Computed values

formula	space group	theory	remark	result
rhombohedral CoOsF6	R-3	DFT-PBEsol	doubtful: two programs disagree under PBEsol	ν (Hill average) 0.052
cubic Ba4CaTa3O12	Im-3m	HSE12s	-	ν (Hill average) 0.277
cubic Mg2Sc6N	Fm-3m	DFT-PBEsol	-	ν (Hill average) 0.236; polycrystalline longitudinal elastic wave velocity vl 6.368 km/s; isotropic aggregate VS 3.743 km/s; θD from elastic constants 450.7 K
cubic Y6In2NO	Fm-3m	HISS	-	ν (Hill average) 0.207
monoclinic BeAg2SiTe2Se2	C2	DFT-PBEsol	-	ν (Hill average) 0.352; polycrystalline longitudinal elastic wave velocity vl 3.804 km/s; isotropic aggregate VS 1.820 km/s; θD from elastic constants 210.1 K
cubic Zr3InB	Pm-3m	DFT-HSE06	-	ν (Hill average) 0.203
cubic YScAgCu	F-43m	DFT-PBEsol	-	ν (Hill average) 0.340; polycrystalline longitudinal elastic wave velocity vl 4.438 km/s; isotropic aggregate VS 2.187 km/s; θD from elastic constants 269.9 K
V6RhNi	Pm-3	DFT-PBEsol	-	ν (Hill average) 0.297; polycrystalline longitudinal elastic wave velocity vl 6.951 km/s; isotropic aggregate VS 3.736 km/s; θD from elastic constants 532.3 K
cubic BaGa2O4	Fd-3m	MACE-MPA-0 (machine-learned potential)	-	ν (Hill average) 0.403
GdYSc2O6	Pmn21	HISS	-	ν (Hill average) 0.282; polycrystalline longitudinal elastic wave velocity vl 7.309 km/s; isotropic aggregate VS 4.027 km/s; θD from elastic constants 579.3 K
cubic YNp3H8	Pm-3m	DFT (LDA)	-	ν (Hill average) 0.347; polycrystalline longitudinal elastic wave velocity vl 3.616 km/s; isotropic aggregate VS 1.748 km/s; θD from elastic constants 261.9 K
cubic WPd12	Im-3	DFT-PBEsol	-	ν (Hill average) 0.363; polycrystalline longitudinal elastic wave velocity vl 4.683 km/s; isotropic aggregate VS 2.173 km/s; θD from elastic constants 294.6 K